First-principles data

Compound, System, Method, Remark, (+1/-1) charge transition level above the VBM of amorphous Al2O3 [eV]
O vacancy with added F near the amorphous Al2O3/amorphous SiO2 interface, distance from interface 1 into the amorphous Al2O3: 2.1 Å, HSE, one site in one model; the glass itself may hold the carrier; includes a wider rearrangement of the stack; this method missed its lab check, 4.61